Compound, Symmetry, System, Functional, Result
rhombohedral ordered Na0.5Li0.5SnBr3, "R3, No. 146", -, MS0, calculated smallest valence-to-conduction band gap at the same k-point 2.773 eV
orthorhombic TlIr5, "Cmmm, No. 65", -, DFT-HSE06, softest optical mode frequency at q = 0 (negative if unstable) 75.04 cm^-1
monoclinic PoTeSe4, "P2/m, No. 10", +5.4% shear deformation between [100] and [010], r²SCAN+D3(BJ), average distance from each atom to its closest neighbor 2.824 angstrom; minimum first-shell distance around Po 2.861 angstrom; longest center-to-vertex distance in the Po coordination polyhedron 2.891 angstrom
tetragonal Zn3AgRh2, "P4/mmm, No. 123", -, DFT-PBEsol, c33 224.9 GPa; c44 89.36 GPa; unscreened plasma energy averaged over polarisation directions 5.261 eV; Drude plasma frequency for light polarized in the basal plane 5.599 eV; ω_p ∥ c 4.511 eV; (ρλ)_avg over directions 14.08 10⁻¹⁶ Ω m²
tetragonal Ni2NbSi3, "P-4m2, No. 115", with the lattice vectors of VNi2Si3, DFT-HSE06, softest optical mode frequency at q = 0 (negative if unstable) 155.7 cm^-1
tetragonal Ga3PtCo2, "P4/mmm, No. 123", -, WC, calculated bandgap 0.00 eV
rhombohedral Tl4Sr2BaO9, "R32, No. 155", -, DFT-r2SCAN, V/N 16.3 Å³/atom
hexagonal CaBaOS, "P63mc, No. 186", -, DFT-PBEsol, V/N 25.1 Å³/atom